Simulation summary

r2SCAN+rVV10//rev-vdW-DF2 run on breakdown of CCHCCHC already adsorbed on ruthenium (0001) into CCHC* and CHC* (remark: not checked against measurements) finished: ΔE_rxn (species adsorbed separately) = 0.03 eV